First-principles data

BaSrAu2S2Cl2 in P4mm by HSE06 -> calculated electronic band gap 1.57 eV